DFT results

Within DFT-HSE06, the Cr_Hf defect in monoclinic HfO2 in #14 (net spin 2 μB at charge +2 and 1 μB at charge +1) (remark: the same atoms are lower as another defect; the host also self-traps holes; such energies were too low in their lab check) is found to have a vertical optical ionization energy, hole to the valence band, initial charge state +2 of 1.50 eV.